crystal	case	functional	remark	result
nitrogen vacancy near the interface of silicon (111) with Si3N4	0.8 Å from interface 1 in a-Si3N4, coordinated by 3 Si	HISS	one site in one model; one charge is only metastable; the same calculation in HSE06 missed its lab check	thermodynamic transition level ε(+1/0) relative to the Si valence band maximum 1.68 eV; thermodynamic transition level ε(+1/-1) relative to the Si valence band maximum 1.44 eV
interstitial Si near the interface of HfO2/SiO2 on Si(001)	2.6 Å into the amorphous SiO2 from interface 1, the upper (001) face of Si against SiO2, bonded to 2 O at charge +2, bonded to 1 O + 2 Si at charge -2	HISS	one site in one model; includes a wider rearrangement of the stack; the defect moves or rebonds away from this site; the same calculation in HSE06 missed its lab check	thermodynamic transition level ε(0/-1) relative to the Si valence band maximum 1.28 eV
an O vacancy with added NH near the interface of Al2O3 on Si(001)	0.2 Å into the amorphous Al2O3 from interface 1, the upper (001) face of Si against Al2O3	HSE06	one site in one model; one charge is only metastable; the passivant doesn't stay bonded at the defect; its rebonding leaves an atom further out short of a bond; this method missed its lab check	thermodynamic transition level ε(0/-1) relative to the Si valence band maximum 1.85 eV; thermodynamic transition level ε(0/-2) relative to the Si valence band maximum 1.61 eV; thermodynamic transition level ε(-1/-2) relative to the Si valence band maximum 1.37 eV